r²SCAN-D4//ωB97X-D3(BJ) run on gaseous AlH2Cl, name: chlorodihydridoaluminium (remark: not checked against measurements) finished: E(neutral) − E(anion) with both at the neutral equilibrium geometry = 0.30 eV, adiabatic EA = 0.77 eV, E(neutral) − E(anion) at the anion's equilibrium geometry = 1.62 eV
r²SCAN+rVV10 run on a-SiO₂ with a low mass density, one HCl molecule, at one cell's bottleneck, in a ring of 9 Si and 9 O atoms, centred 2.44 Å from the nearest atom of the undisturbed glass, closest contact H to O 1.67 Å (remark: not checked against measurements; the glass is a bond-switching model; the top is approximate, as no saddle converged) finished: percolation barrier for permeation through the glass, measured from the free gas = -0.08 eV, diffusion activation energy ED (maximum along the most favourable pathway through the glass, measured from the most stable site) = 0.33 eV, zero-point energy correction to the permeation barrier = 0.06 eV
r²SCAN+rVV10 run on HfO₂ (amorphous), reaction Hf-O + NH3 → Hf-NH2 + H-O of one molecule with one Hf-O bond, at one 1.92 Å bond picked for a low transition state and for a low product, with the attacked Hf bonded to 7 O, and the leaving O to 2 Hf at an angle of 113° to the bond (remark: this method missed its lab check on reaction energies; a learned potential made the glass; other bonds change too; the search is unsure in glasses with a metal; the attacked bond doesn't fully break) finished: reaction Gibbs energy at 25 °C and 1 bar partial pressure of each gas = 0.13 eV, reaction Gibbs energy at 400 °C and 1 bar partial pressure of each gas = 0.78 eV, reaction Gibbs energy at 900 °C and 1 bar partial pressure of each gas = 1.59 eV
RPBE on r²SCAN+rVV10 geometries run on one Cu atom on free-standing monolayer 1H-MoSe2 with two Se vacancies, one in each face and as close as they can be (remark: not checked against measurements) finished: penetration barrier through the sheet from the landing site = 2.36 eV
LAK on r²SCAN geometries run on amorphous In-Zn oxide (In:Zn = 5:1), In atom (bonded to 6 O; 3.92 Å from the defect) at an O vacancy holding one H (charge -1; as H on metal; the missing O was bonded to 3 In; nearest metals In at 1.9 Å, In at 2.0 Å, In at 2.4 Å, In at 2.7 Å and Zn at 4.0 Å) (remark: such values missed their lab check, which had only other elements; a learned potential made the glass; the structure isn't a minimum in HSE06; it may ionize in a larger cell; metals trap two of the electrons, and in HSE06 such forms are almost never as stable as charge +1) finished: C_Q(¹¹⁵In) = 137 MHz
transition-state theory on rev-vdW-DF2//r²SCAN+rVV10 run on bare Cu(111) surface, reaction Ru(tmm)(CO)3 → Ru(tmm)(CO)2* + CO* (Ru(tmm)(CO)3 = tricarbonyl(trimethylenemethane)ruthenium) at a full inhibitor layer of 2,2,6,6-tetramethyl-3,5-heptanedione (enol) (bound by Hthd → C11H19O2* + ½ H2; 1.3 per nm²), less one molecule per cell,, 1.48 nm² cell, gas at 10 Pa (remark: not checked against measurements; an unconfirmed saddle; the inhibitors move aside, over an unknown barrier; the product can fall back, so it assumes a further step that takes 1 s; with estimated vibrations) finished: log10 of the net rate per site in s⁻¹ at 150 °C, ignoring competing reactions = 0.6, log10 of the net rate per site in s⁻¹ at 250 °C, ignoring competing reactions = -2.0, log10 of the net rate per site in s⁻¹ at 350 °C, ignoring competing reactions = -3.8
HSE06 on r²SCAN geometries run on non-crystalline In–Ga–Zn oxide with [In]:[Ga]:[Zn] = 10:1:1, In atom (bonded to 5 O at 2.05 to 2.23 Å), defect-free, quenched sample 2 (remark: such values missed their lab check, which had only other elements; a learned potential made the glass) finished: C_Q(¹¹⁵In) = 278 MHz
PBEsol at r²SCAN's lattice run on 4H-SiC (space group P63mc), interstitial B, 4H polytype, charge +3, C3v symmetry, local vibrational mode: the 2nd highest of 2, 2-fold degenerate, in a phonon gap (remark: its lab check passed, but had no case like this) finished: mode frequency (harmonic) = 646 cm-1
HISS run on indium gallium zinc oxide InGaZnO₄ (space group No. 10), (Hᵢ + Sn_Ga) complex, with its cations ordered, net spin 1 μB at charge +1 and 0 μB at charge 0, in a metastable form at charge 0 (remark: one charge is never the lowest (negative U); the pair isn't bound at some charges; one vibration describes it poorly; such values missed their lab check) finished: S (q = +1, from the q = 0 geometry) = 63, effective phonon energy ħΩ in charge state +1, along the +1/0 configuration coordinate = 22 meV, effective phonon energy ħΩ in charge state 0, along the +1/0 configuration coordinate = 26 meV, emission linewidth at 0 K for hole capture by the 0 charge state = 0.44 eV
HSE06 run on Si-I, (Siᵢ + In_Si) complex, charge 0, spin 1/2, about Cs symmetry, nucleus: In with 5 Si at 2.44 to 2.79 Å, part of the defect, 2.52 Å from the atom with the most spin (remark: probably depends on the cell's size; the isotropic part lacks core polarization) finished: A(¹¹⁵In) principal value (smallest in magnitude) = 13.4 MHz, indium-115 hyperfine tensor eigenvalue with the second-largest absolute value = 15.1 MHz, largest-magnitude principal value of the ¹¹⁵In hyperfine tensor = 66.4 MHz
scalar-relativistic CCSD(T) run on isolated H⁰–Os⁰ atom pair, lowest electronic state found, relative to the separate atoms (remark: not checked against measurements; less sure, as one determinant describes the pair poorly) finished: E_int at R = 0.07 Å = 8260.7 eV, E_int at R = 0.1 Å = 4703.5 eV, E_int at R = 0.125 Å = 3218.9 eV, E_int at R = 0.15 Å = 2303.3 eV, E_int at R = 0.3 Å = 508.0 eV
optB88-vdW//rev-vdW-DF2 run on elementary step *MoOF₄ + *BH₂ → *MoOF₃ + *BH₂F on the Mo(110) surface (remark: the same calculation in rev-vdW-DF2 missed its lab check) finished: transition-state energy relative to the separately adsorbed reactants = 0.91 eV
r²SCAN ΔSCF on r²SCAN+rVV10 geometries run on bare α-Al₂O₃ (0001) substrate, surface Al atom (bonded to 5 O; 0.6 Å below the adsorbate-free surface's top heavy atom) beside reacted Ta(NMe2)5 (split into C8H24N4Ta (on Al and O) and C2H6N (on Al)), coverage 0.73 per nm² (remark: its lab check passed, but had no case like this; its calibration, in a metal, may not carry over; other products may be lower) finished: aluminum 2p3/2 ionisation energy referred to the adsorbate-free surface's vacuum level after calibration against a single measured line = 78.17 eV
CCSD(T)//ωB97X-D3(BJ) run on the gas-phase dissociation GaMe2Cl → GaMeCl + CH3 (remark: not checked against measurements) finished: dissociation energy at 0 K = 3.23 eV
RPBE run on three-coordinated Si dangling-bond site (all three neighbours O) near the interface of SiO₂ on a Si(001) substrate, interface model 2, 2.6 Å into the amorphous SiO2 from interface 1, total charge 0, reaction: among the atoms of Si• + HCl, a step that breaks H-Cl and Si-H and forms Si-H and Si-Cl (remark: one path at one site in one model; not checked against measurements) finished: initial-state energy on the reaction path, measured from the bare neutral dangling bond and isolated HCl = 0.02 eV, energy change from the isolated neutral dangling bond and gaseous HCl to the final state = 0.99 eV, reaction energy ΔEr with non-interacting reactants and non-interacting products = 0.81 eV
HSE06 run on diamond (C), Na_C defect, in its lowest form at each charge finished: relaxation volume of the defect with charge 0 = 10.3 Å3, slope of the defect formation energy versus biaxial strain in the (001) plane (tensile positive) for charge state 0 = -534 meV/%, slope of defect formation energy vs. axial tensile strain, uniaxial stress in the [110] direction, q = 0 = -264 meV/%
r²SCAN-D4//ωB97X-D3(BJ) run on the gas-phase dissociation Si(vinyl) → Si + C2H3 (remark: not checked against measurements) finished: dissociation energy at 0 K = 3.37 eV
ωB97M-V/SMD//B3LYP-D4 with no outer waters run on [SiO₂(C₂H₃O₂)(OH)]²⁻ dissolved in water, tetrahedral, singlet, ligand bound by 1 carboxyl O; ligand, in any protonation state: acetate finished: HOMO energy = -8.860 eV, LUMO energy (may be a diffuse state) = 0.959 eV, implicit-solvent free energy of solvation = -928.2 kJ mol⁻¹, dipole moment about the center of mass = 6.48 D
PBEsol run on (Ca, Ta) co-doped rutile TiO₂ with 1 Ca and 2 Ta on Ti sites in 16 formula units, lowest arrangement found, stress-free, space group P1, the ideal rutile cell's axes a ≤ b (remark: the same calculation in r2SCAN+rVV10 missed its lab check; the rutile cell can't hold a distortion that may lower it; functionals disagree on how polar it is; the cell is polar, so this may be a frozen ferroelectric's response; undoped rutile TiO2 comes out much too soft) finished: soft-mode frequency along the a axis = 127 cm-1, frequency of the b-polarised soft phonon = 57 cm-1, frequency of the c-polarised soft phonon = 64 cm-1, soft-mode share of the a-axis lattice permittivity = 0.29, relative weight of the soft mode in the phonon part of the permittivity (E ∥ b) = 0.18, soft-mode fraction of the ionic dielectric constant along c = 0.17
r²SCAN+rVV10 run on one Cr atom on free-standing monolayer 1T-PtSe2 with one Pt vacancy, where it lands from below (remark: the atom pulls one of the sheet's from its place) finished: Bader effective charge of Cr, positive for electron loss = 1.20 e, Hirshfeld magnetic moment of Cr = 3.00 μ_B, total magnetization = 2 μ_B, shortest Cr–Se interatomic distance = 2.43 Å
rev-vdW-DF2 run on surface reaction CH₂CCH₂(ads) + O(ads) → CH₂CCH(ads) + OH(ads) on Ir(111) (remark: this method missed its lab check) finished: transition-state energy relative to the separately adsorbed reactants = 1.39 eV
ωB97X-D3(BJ) run on gaseous ZnCl2(NHMe2), name: dichloro(dimethylamine)zinc finished: Zn(center)–Cl(ligand) distance = 2.148 Å, Zn–N interatomic distance = 2.097 Å, Cl–Zn–Cl valence angle = 147 °, smallest angle between Zn–Cl and Zn–N bonds at the same Zn atom = 106 °, largest angle subtended at Zn by Cl and N = 107 °
RPBE-D3//r²SCAN+rVV10 run on O3 adsorbed on Si0.5Ge0.5(100)-(2×1), with one Cl on each dimer atom, coverage 0.82 per nm², intact (remark: not checked against measurements; one random arrangement of the alloy; at best metastable, as a reacted form is lower in r2SCAN+rVV10; a bond of the surface opens) finished: binding energy to the surface (negative if bound) = -0.73 eV
harmonic transition-state theory on optB88-vdW//rev-vdW-DF2 run on reaction Ru(cyclo[C(C(CH3)2)CHCHC(CH3)CHCH])(tmm)* → Ru(tmm)* + cyclo[C(C(CH3)2)CHCHC(CH3)CHCH]* on Ru(0001), tmm: trimethylenemethane (remark: the same calculation in rev-vdW-DF2 missed its lab check on barriers) finished: log10 of the forward rate constant in s⁻¹ at 200 °C = 4.0, log10 of the forward rate constant in s⁻¹ at 300 °C = 5.4, log10 of the forward rate constant in s⁻¹ at 400 °C = 6.4, log10 of the reverse rate constant in s⁻¹ at 300 °C, per site at unit coverages = 1.9